Calculated properties

| compound | space group | method | result |
|---|---|---|---|
| GaRhLa<sub>4</sub> | C2/c, no. 15 | r2SCAN | plasma energy 2.07 eV; r.m.s. Fermi speed 2.49 ×10⁵ m/s; interconnect figure of merit ρλ 30.7 ×10⁻¹⁶ Ω m²; smallest intraband plasma frequency 1.76 eV; maximum plasma frequency 2.42 eV; ρλ along the most favorable axis 23.4 ×10⁻¹⁶ Ω m² |
| ordered SrIn<sub>0.5</sub>Al<sub>0.5</sub> | Amm2, no. 38 | r2SCAN | plasma energy 3.41 eV; r.m.s. Fermi speed 5.33 ×10⁵ m/s; interconnect figure of merit ρλ 24.0 ×10⁻¹⁶ Ω m²; smallest intraband plasma frequency 1.65 eV; maximum plasma frequency 5.12 eV; ρλ along the most favorable axis 11.6 ×10⁻¹⁶ Ω m² |
| GaNb<sub>5</sub>As<sub>2</sub> | I4/mcm, no. 140 | r2SCAN | plasma energy 3.21 eV; r.m.s. Fermi speed 3.77 ×10⁵ m/s; interconnect figure of merit ρλ 19.6 ×10⁻¹⁶ Ω m²; smallest intraband plasma frequency 2.96 eV; maximum plasma frequency 3.65 eV; ρλ along the most favorable axis 15.7 ×10⁻¹⁶ Ω m² |
| CaScGa | P4/nmm | r2SCAN | plasma energy 0.61 eV; r.m.s. Fermi speed 1.83 ×10⁵ m/s; interconnect figure of merit ρλ 320 ×10⁻¹⁶ Ω m²; smallest intraband plasma frequency 0.53 eV; maximum plasma frequency 0.64 eV; ρλ along the most favorable axis 280 ×10⁻¹⁶ Ω m² |
| GaPdIrZr | F-43m, no. 216 | r2SCAN | plasma energy 4.67 eV; r.m.s. Fermi speed 5.23 ×10⁵ m/s; interconnect figure of merit ρλ 12.3 ×10⁻¹⁶ Ω m² |
| trigonal dititanium carbide | R-3m, no. 166 | r2SCAN | plasma energy 3.75 eV; r.m.s. Fermi speed 3.23 ×10⁵ m/s; interconnect figure of merit ρλ 12.2 ×10⁻¹⁶ Ω m²; smallest intraband plasma frequency 2.98 eV; maximum plasma frequency 4.08 eV; ρλ along the most favorable axis 10.3 ×10⁻¹⁶ Ω m² |
| BaIrBi2 | Cmcm | r2SCAN+rVV10 | plasma energy 2.99 eV; r.m.s. Fermi speed 4.64 ×10⁵ m/s; interconnect figure of merit ρλ 29.5 ×10⁻¹⁶ Ω m²; smallest intraband plasma frequency 1.81 eV; maximum plasma frequency 3.89 eV; ρλ along the most favorable axis 19.5 ×10⁻¹⁶ Ω m² |
| Al<sub>2</sub>GaZnSr | Imm2, no. 44 | r2SCAN | plasma energy 4.72 eV; r.m.s. Fermi speed 8.67 ×10⁵ m/s; interconnect figure of merit ρλ 20.7 ×10⁻¹⁶ Ω m²; smallest intraband plasma frequency 3.12 eV; maximum plasma frequency 5.36 eV; ρλ along the most favorable axis 16.8 ×10⁻¹⁶ Ω m² |
| HfYCa<sub>2</sub>As<sub>4</sub> | P2/m, no. 10 | r2SCAN | plasma energy 2.91 eV; r.m.s. Fermi speed 5.00 ×10⁵ m/s; interconnect figure of merit ρλ 31.1 ×10⁻¹⁶ Ω m²; smallest intraband plasma frequency 2.32 eV; maximum plasma frequency 3.18 eV; ρλ along the most favorable axis 26.2 ×10⁻¹⁶ Ω m² |
| Sc2RuGa3 | P63/mmc | r2SCAN | plasma energy 2.27 eV; r.m.s. Fermi speed 2.30 ×10⁵ m/s; interconnect figure of merit ρλ 25.0 ×10⁻¹⁶ Ω m²; smallest intraband plasma frequency 2.17 eV; maximum plasma frequency 2.32 eV; ρλ along the most favorable axis 23.3 ×10⁻¹⁶ Ω m² |
| GaZnCuPd | F-43m, no. 216 | r2SCAN | plasma energy 8.81 eV; r.m.s. Fermi speed 12.2 ×10⁵ m/s; interconnect figure of merit ρλ 7.78 ×10⁻¹⁶ Ω m² |
| AlGaIr<sub>2</sub>Co<sub>2</sub>Mn<sub>2</sub> | P-4m2, no. 115 | r2SCAN | plasma energy 3.66 eV; r.m.s. Fermi speed 4.79 ×10⁵ m/s; interconnect figure of merit ρλ 18.1 ×10⁻¹⁶ Ω m²; smallest intraband plasma frequency 3.48 eV; maximum plasma frequency 3.74 eV; ρλ along the most favorable axis 17.4 ×10⁻¹⁶ Ω m² |